Computed values

| formula | case | theory | remark | result |
|---|---|---|---|---|
| bare Cu(110) | reaction Hf(NMe2)4 → C8H23HfN4* + H* (by C-H scission; Hf(NMe2)4 = tetrakis(dimethylamido)hafnium) at a full inhibitor layer of aniline (bound by aniline → C6H6N* + ½ H2; 3.7 per nm²), 1.08 nm² cell, gas at 10 Pa | transition-state theory on rev-vdW-DF2//r2SCAN+rVV10 | not checked against measurements; with estimated vibrations | Arrhenius activation energy for reaction from the adsorbed state (250 °C) 1.30 eV; common logarithm of the forward reaction rate coefficient (per second, from the adsorbed state) at 250 °C -2.6; log10 of the backward rate constant (s⁻¹) at 250 °C 8.3; log10 of the probability of reaction per gas-surface collision at 250 °C -16.5 |
| amorphous SiO₂ surface bearing 4.1 OH groups per nm² | reaction AlH3(NMe3) → AlH3* + NMe3 (AlH3(NMe3) = trihydrido(trimethylamine)aluminium) at a full inhibitor layer of (dimethylamino)trimethylsilane (bound by SiMe3(NMe2) + H* → SiC3H9* + C2H7N; 2.8 per nm²), less one molecule per cell,, 10 Pa gas pressure, 1.45 nm² cell | transition-state theory on HSE06-D3(BJ)//r2SCAN+rVV10 | not checked against measurements; from a constrained structure, not a true saddle; one patch of a glass that a learned potential made; the products lie above the transition state; the slab has a lower form; with estimated vibrations | Arrhenius activation energy for reaction from the adsorbed state (250 °C) 0.49 eV; common logarithm of the forward reaction rate coefficient (per second, from the adsorbed state) at 250 °C 8.0; log10 of the probability of reaction per gas-surface collision at 250 °C -4.5 |
| bare amorphous HfO₂ surface | reaction [C6H5N]H* + Hf(NMe2)4 → [C6H5N]Hf(NMe2)3* + HNMe2 (Hf(NMe2)4 = tetrakis(dimethylamido)hafnium) at a full inhibitor layer of aniline (bound by aniline → C6H6N* + H*; 1.7 per nm²), 10 Pa gas pressure, 1.19 nm² cell | transition-state theory on optB88-vdW//r2SCAN+rVV10 | not checked against measurements; one patch of a glass that a learned potential made; with estimated vibrations | Arrhenius activation energy for reaction from the adsorbed state (250 °C) 2.00 eV; common logarithm of the forward reaction rate coefficient (per second, from the adsorbed state) at 250 °C -6.2; log10 of the backward rate constant (s⁻¹) at 250 °C 4.6; log10 of the probability of reaction per gas-surface collision at 250 °C -12.3 |
| bare (100) face of TiN | reaction Mo(CO)6 → Mo(CO)5* + CO* at a full inhibitor layer of CF3COOH (bound by CF3COOH → C2O2F3* + ½ H2; 5.6 per nm²), 10 Pa gas pressure, 1.78 nm² cell | transition-state theory on rev-vdW-DF2//r2SCAN+rVV10 | not checked against measurements; a surface atom is drawn up, over an unknown barrier; from a constrained structure, not a true saddle; with estimated vibrations | Arrhenius activation energy for reaction from the adsorbed state (250 °C) 4.94 eV; common logarithm of the forward reaction rate coefficient (per second, from the adsorbed state) at 250 °C -36.9; log10 of the probability of reaction per gas-surface collision at 250 °C -52.0 |